Computed values

rev-vdW-DF2 run on orthorhombic SnSO4 (space group Pnma), 2D slab, 1 layer finished: mean nearest-neighbour (NN) spacing = 1.605 Å, distance between the outermost atomic planes = 4.989 Å, unit cell dimension a = 5.402 Å, b-axis lattice constant = 9.329 Å
PBE run on LiZrNbCu (space group Pmm2), (010) surface, 15.2 Å film finished: computed energy band gap = 0.00 eV
PBEsol+D3 run on trigonal MgZn3S2Se2 (space group P3m1), (11-20) slab, 4.0 Å film finished: EA = 2.87 eV
PBE run on triclinic Mg3Cd5Zn2S6Se4 (space group P1) (remark: doubtful: it includes the strain energy of another functional's geometry) finished: mixing energy relative to Cd4ZnS3Se2 and Mg4ZnS3Se2 in the Imm2 structure = 0.429 meV atom⁻¹
PBE run on trigonal HfZrS4 (space group P-3m1), sulfur-site iodine (IS) (site 3 of 4), 1 in 24 (remark: doubtful: the moment doesn't fit the electron count, so bands are partly filled on this k-mesh) finished: net μ_spin per cell = 0.577 μ_B, maximum local spin moment = 0.140 μ_B
r2SCAN run on SiGe3 (space group Cm) finished: average distance between Si and its 4 nearest neighbours = 2.394 Å, average distance between Ge and its 4 nearest neighbours = 2.444 Å
PBE run on In4Sn (space group C2/m), (010) surface, 5.3 Å film finished: mean nearest-neighbour (NN) spacing = 3.100 Å, extent of the slab's atomic coordinates along the surface normal = 3.514 Å, shortest nearest-neighbor distance = 3.060 Å
PBE+D3(BJ) run on rhombohedral YInCl2 (space group R3m) finished: computed energy band gap = 0.00 eV
PET-OMat-S (machine-learned potential) run on orthorhombic AuCuSn2 (space group Imm2) (remark: without LO-TO splitting) finished: top zone-centre optical mode = 213 cm-1
WC run on rhombohedral WSSe (space group R3m), 2D slab, 3 layers (remark: doubtful) finished: EA = 3.40 eV
PBE+D3(BJ) run on Se (space group P3121), P substituting for Se, 1 in 27 finished: unit cell dimension a = 4.018 Å, c = 5.082 Å, doped-site bond distance d_avg, averaged over the 2 nearest neighbours = 2.327 Å, relative change in mean atomic volume = -2.637 %
PBEsol run on monoclinic Ni2GeSi (space group P21/m), (010) slab, 3.4 Å film finished: E_surf = 1.72 J m-2
optB86b-vdW run on ZrTaC2 (space group R-3m), neutral Zr vacancy, 28-atom cell finished: density of states N(E) averaged over approximately EF ± 0.4 eV = 0.227 states/eV per atom
PBE run on monoclinic GeSiN2O (space group Cm), germanium-site bismuth (BiGe), 25% Bi finished: computed widest DOS gap near the Fermi level EF = 2.345 eV, computed E_gap (HOMO-LUMO) = 0.249 eV
MACE-MPA-0+D3(BJ) (machine-learned potential) run on monoclinic Sr4MgZnB4O12 (space group C2/m) finished: B0 = 108 GPa
PBE run on triclinic LiCuPO4 (space group P-1), oxygen-site fluorine (FO) (site 3 of 8), 1 in 16 (remark: doubtful) finished: net μ_spin per cell = 2.999 μ_B